FeCoNi2 (Imm2, #44); GGA-PBEsol; electronic density of states near the Fermi level (within about 0.2 eV): 0.976 states/eV per atom; Fermi-surface average of v_F: 2.896 10⁵ m/s; spin polarisation in the vicinity of the Fermi level: -66.66 %; highest spin moment of any atom: 2.499 μB
InMo (P4/nmm, #129); WC; electronic density of states near the Fermi level (within about 0.2 eV): 0.501 states/eV per atom
S (P41212), at 4 GPa; DFT-LDA (remark: doubtful); electronic density of states near the Fermi level (within about 0.2 eV): 0.472 states/eV per atom
MoCo3Si4 (R3, #146), (10-10) plane strained biaxially by +3%, remaining dimensions unchanged; GAM; electronic density of states near the Fermi level (within about 0.2 eV): 0.838 states/eV per atom
LiFe3C (Pm-3m, #221); PBEsol+SOC; electronic density of states near the Fermi level (within about 0.2 eV): 0.785 states/eV per atom; highest spin moment of any atom: 1.748 μB; maximum absolute m_orb over all atomic sites: 0.074 μB
Mn6CoAl (P4/mmm, #123); WC (remark: doubtful); electronic density of states near the Fermi level (within about 0.2 eV): 1.133 states/eV per atom; spin polarisation in the vicinity of the Fermi level: 29.51 %; highest spin moment of any atom: 1.875 μB
TaRh2 (Immm, #71), using the TaPt2 cell parameters; r²SCAN; electronic density of states near the Fermi level (within about 0.2 eV): 1.062 states/eV per atom; Fermi-surface average of v_F: 3.205 10⁵ m/s
UFeGa5 (P4/mmm, #123), +2% uniaxial strain parallel to [110]; PBEsol+SOC (remark: doubtful); electronic density of states near the Fermi level (within about 0.2 eV): 1.002 states/eV per atom; highest spin moment of any atom: 0.010 μB
Sr2CuH6 (P-3m1, #164); mBEEF; electronic density of states near the Fermi level (within about 0.2 eV): 0.228 states/eV per atom
FePt2Mn (Pmmm, #47); rVV10 (remark: not the ground state); electronic density of states near the Fermi level (within about 0.2 eV): 0.914 states/eV per atom; Fermi-surface average of v_F: 3.336 10⁵ m/s; spin polarisation in the vicinity of the Fermi level: -32.08 %; modulus of rigidity (Hill average): 65.66 GPa; Young's modulus E in the Hill approximation: 174.1 GPa; highest spin moment of any atom: 3.676 μB
Co3Ge2Se2 (R-3m), on the lattice of Co3Ge2S2; GGA-PBEsol; electronic density of states near the Fermi level (within about 0.2 eV): 0.642 states/eV per atom
AuCu2Hg (I-4m2, #119); GGA-PBEsol; electronic density of states near the Fermi level (within about 0.2 eV): 0.291 states/eV per atom; Fermi-surface average of v_F: 11.70 10⁵ m/s; second-order elastic constant C11: 149.2 GPa; second-order elastic constant C12: 158.0 GPa; second-order elastic constant C13: 126.1 GPa; second-order elastic constant C33: 183.1 GPa
Ba3Si2Ge2 (Immm, #71); HSE; electronic density of states near the Fermi level (within about 0.2 eV): 0.433 states/eV per atom
Rh5PtNi4 (P3m1, #156), -3.6% uniaxial strain parallel to [0001]; HSE (remark: doubtful: the cells may be in different spin or electronic states, so their differences needn't come from the stated change); electronic density of states near the Fermi level (within about 0.2 eV): 0.396 states/eV per atom; spin polarisation in the vicinity of the Fermi level: -21.90 %; highest spin moment of any atom: 1.459 μB; ΔE vs. the undeformed cell: 5.732 meV/atom; uniaxial tensile stress (negative in compression): -9.716 GPa
HfTiGe (P4/nmm), on the lattice of HfTiSi; r²SCAN; electronic density of states near the Fermi level (within about 0.2 eV): 0.741 states/eV per atom
1T-NbS2 (P-3m1), at 0.5 GPa; GFN1-xTB (tight binding); electronic density of states near the Fermi level (within about 0.2 eV): 1.096 states/eV per atom; Fermi-surface average of v_F: 2.114 10⁵ m/s
Cu5CoPd3Pt (Pmm2, #25); vdW-DF2; electronic density of states near the Fermi level (within about 0.2 eV): 0.733 states/eV per atom; spin polarisation in the vicinity of the Fermi level: -41.58 %; highest spin moment of any atom: 1.736 μB
Zr2WSi2 (P4/mbm, #127), biaxially strained by +1.6% in the (001) plane; TM; electronic density of states near the Fermi level (within about 0.2 eV): 0.317 states/eV per atom; ΔE vs. the undeformed cell: 9.253 meV/atom; mean in-plane stress σ_∥ (positive = tensile): 5.427 GPa
In2CoNiSn2 (R3m, #160); r²SCAN; electronic density of states near the Fermi level (within about 0.2 eV): 0.546 states/eV per atom
Nb3Te (Pm-3n, #223); WC; electronic density of states near the Fermi level (within about 0.2 eV): 0.540 states/eV per atom
Zr2TaS5Te (Cm), +1% biaxial strain in the (001) plane, other dimensions held; rVV10; electronic density of states near the Fermi level (within about 0.2 eV): 0.465 states/eV per atom; ΔE vs. the undeformed cell: 1.992 meV/atom; mean in-plane stress σ_∥ (positive = tensile): 1.296 GPa
CrCo3S4 (P-43m, #215); GGA-PBEsol (remark: doubtful: the average over energy may be far from the value at the Fermi level itself, and can even change the other way); electronic density of states near the Fermi level (within about 0.2 eV): 0.864 states/eV per atom
YAgCuPb (F-43m, #216); GGA-PBEsol; electronic density of states near the Fermi level (within about 0.2 eV): 0.335 states/eV per atom; Fermi-surface average of v_F: 8.482 10⁵ m/s; modulus of rigidity (Hill average): 19.35 GPa; Young's modulus E in the Hill approximation: 53.78 GPa; second-order elastic constant C11: 90.93 GPa; second-order elastic constant C12: 76.50 GPa
GdNiGe (P6_3/mmc, #194); GGA-PBEsol; electronic density of states near the Fermi level (within about 0.2 eV): 0.934 states/eV per atom; spin polarisation in the vicinity of the Fermi level: -6.94 %; highest spin moment of any atom: 6.790 μB